Calculated properties

Cu₂Ga₂ScY (P3̄m1, #164), at 3 GPa
functional: hybrid DFT (HSE06)
remark: without LO-TO splitting
highest zone-center phonon: 247 cm-1

Cu2CrS4 (P-42m)
functional: r2SCAN+rVV10
remark: without LO-TO splitting
highest zone-center phonon: 481 cm-1